{"formula": "amorphous In-Zn mixed oxide with a molar In-to-Zn ratio of 5:1", "case": "In atom (bonded to 5 O at 2.09 to 2.20 Å), defect-free, quenched sample 3", "xc": "r2SCAN", "remark": "such values missed their lab check, which had only other elements; a learned potential made the glass", "¹¹⁵In quadrupolar coupling constant C_Q [MHz]": 196, "quadrupolar asymmetry parameter ηQ": 0.65}
{"formula": "amorphous InGaZnO4 (cooled at 3 K/ps)", "case": "In atom (bonded to 6 O; 3.08 Å from the defect) at an O vacancy with one H 2.2 Å away (charge -1; as H on metal; the missing O was bonded to 1 In, 1 Ga and 2 Zn; the metals nearest to the vacant site are Ga at 1.7 Å, Zn at 1.8 Å, Zn at 2.3 Å, In at 2.4 Å and Zn at 2.9 Å)", "xc": "r2SCAN", "remark": "such values missed their lab check, which had only other elements; a learned potential made the glass; metals trap two of the electrons, and in HSE06 such forms are almost never as stable as charge +1", "¹¹⁵In quadrupolar coupling constant C_Q [MHz]": 101, "quadrupolar asymmetry parameter ηQ": 0.74}
{"formula": "amorphous In-Ga-Zn-O (In:Ga:Zn = 2:1:2)", "case": "In atom (bonded to 5 O at 2.08 to 2.20 Å), defect-free, quenched sample 5", "xc": "HSE06 on r²SCAN geometries", "remark": "such values missed their lab check, which had only other elements; a learned potential made the glass", "¹¹⁵In quadrupolar coupling constant C_Q [MHz]": 134}
{"formula": "amorphous In-Ga-Zn-O (In:Ga:Zn = 5:1:6)", "case": "In atom (bonded to 6 O; 3.76 Å from the defect) at an O vacancy (charge 0; the missing O was bonded to 1 In and 3 Zn; nearest metals In at 1.8 Å, Zn at 1.9 Å, Zn at 2.1 Å, Zn at 2.7 Å and Zn at 3.7 Å)", "xc": "LAK on r²SCAN geometries", "remark": "such values missed their lab check, which had only other elements; a learned potential made the glass", "¹¹⁵In quadrupolar coupling constant C_Q [MHz]": 192}